First-principles data

formula, symmetry, functional, remark, enthalpy of mixing ΔH_mix from the Ima2 end members Ba₂InGaO₅ and Sr₂InGaO₅ [meV atom⁻¹]
triclinic ordered Ba₀.₅Sr₁.₅InGaO₅, P1, DFT-HSE06, doubtful: it includes the strain energy of another functional's geometry, 2.610
triclinic ordered Ba₁.₅Sr₀.₅InGaO₅, P1, DFT-PBEsol, -, 2.773
BaSrInGaO5, Cm, rMS-RPBEl, doubtful: it includes the strain energy of another functional's geometry, 8.493